Computed values

Within our DFT code (PBEsol), HfO2: the (−111) surface of monoclinic HfO2 with 5 F and 1 H added, and 2 O removed, structure 7e9d58 is found to have an E − E_initial of -0.50 eV.
ZnTe, doped with 10^19.4 cm⁻³ N, grown at 300 °C with anion share 0.31 was studied in our DFT code (r²SCAN) (remark: in holes, at the solubility limit), where its doping limit in cm⁻³ (log10) equals 14.76.
Cl5 Mg4 P1 in C2/m, No. 12 was studied in r²SCAN, where its ε_∞ (r2SCAN) equals 3.53.
Experimentally, BaAl2S4 (cubic, Pa-3) has a band gap of 4.1 eV. BaAl2S4 in Cccm was studied in HSE, where its theoretical band gap equals 4.82 eV.
Within DD-r²SCANH with spin-orbit coupling, I2 O1 Ta1 in C2/m, No. 12 is found to have a theoretical band gap of 1.97 eV.
Within r²SCAN, Hf2 O5 Se2 Y2 in I4/mmm, No. 139 is found to have a density of 6.77 g cm⁻³, a formation energy with respect to competing phases of 35 meV atom⁻¹ and an E_coh per atom of 6.97 eV atom⁻¹.
Within HSE, I4 Mg1 Sn1 in P-3m1, No. 164 is found to have a theoretical minimum direct band gap of 2.79 eV.
GaSb containing 10^19 Cd atoms/cm³, grown at 525 °C and anion richness 0.45 (0 = anion-poor, 1 = anion-rich) was studied in VASP (PBEsol with hybrid band edges), where its log₁₀ of the hole density in cm⁻³ equals 19.00, its log10 of the compensating charge concentration in cm⁻³ equals 14.68 and its dopant chemical potential relative to saturation equals -0.156 eV.
Within r²SCAN+rVV10, a (0001)-oriented B3 Cu2 I2 N3 surface in P321, No. 150 is found to have a surface energy of 0.13 J/m2.
Within DD-r²SCANH, Ca1 Li2 O2 in P-3m1, No. 164 is found to have an offset of the lowest direct gap above the band gap computed with DD-r²SCANH of 0.25 eV.
Within r²SCAN+D4, Li2 O7 W2 in I4/mmm, No. 139 is found to have a ΔH_f of -2.23 eV atom⁻¹.
Within rev-vdW-DF2, SrCd2Br6 in C2/m is found to have a density of 4.65 g cm⁻³ and a formation energy with respect to competing phases of 31 meV atom⁻¹.